Simulation summary

crystal	space group	system	method	remark	result
orthorhombic La3Y3Zn3AlTl2	Imm2, orthorhombic	-	MACE-MPA-0 (machine-learned potential)	-	volume 26.6 Å³/atom
tetragonal TiNbAl2	P4/mmm, tetragonal	-	PET-OMAD-S (machine-learned potential)	-	volume 16.0 Å³/atom
LiRuF6	R-3	-	SevenNet-l3i5 (machine-learned potential)	-	volume 14.8 Å³/atom
Ba2SrMgO	P4/mmm	-	vdW-DF	-	formation energy -1.25 eV/atom
hexagonal ScPtIn	P-62m, hexagonal	-	DFT (r2SCAN)	-	formation energy -1.04 eV/atom
rhombohedral CeOHI	R-3m, rhombohedral	-	B1WC	-	calculated smallest direct gap 1.682 eV
hexagonal LaAgCuZn3	P-6m2, hexagonal	-	LAK	-	density of states within about 0.2 eV of the Fermi level 0.477 states/eV per atom
tetragonal LaCoAl6	P4/mmm, tetragonal	-	DFT (PBEsol)	without LO-TO splitting	highest zone-center phonon frequency 426 cm-1
trigonal BaPtWO6	P312, trigonal	-	WC	-	calculated band gap 1.72 eV
cubic tin dioxide	Pa-3, cubic	[110]–[001] shear strain: +2.25%	rigid-ion Morse (force field)	-	energy relative to the unstrained cell 2.139 meV/atom; shear stress 2.733 GPa
cubic Tl4As3Bi	P-43m, cubic	-	GAM	without LO-TO splitting	highest zone-center phonon frequency 138 cm-1
Mg4TaNbN6	Cm	+2.4% biaxial strain in the (100) plane, other dimensions held	DFT (r2SCAN)	-	static dielectric constant 10.4
tetragonal TiPt6Pd	P4/mmm, tetragonal	under biaxial strain of -2% in the (001) plane	MACE-MPA-0 (machine-learned potential)	-	energy relative to the unstrained cell 9.969 meV/atom; mean in-plane stress, positive in tension -5.468 GPa
rhombohedral Hf3ZrMo6Cr2	R3m, rhombohedral	-	revTPSS	-	density of states within about 0.4 eV of the Fermi level 0.650 states/eV per atom
rhombohedral Na2LiWO3F3	R3, rhombohedral	-	DFT-LDA	-	mean electronic relative permittivity 2.599; long-wavelength refractive index (mean over directions) 1.612; birefringence (extraordinary less ordinary index) -0.111
monoclinic Mg4AsPN6	Cm, monoclinic	-	PET-OMAD-S (machine-learned potential)	-	volume 11.5 Å³/atom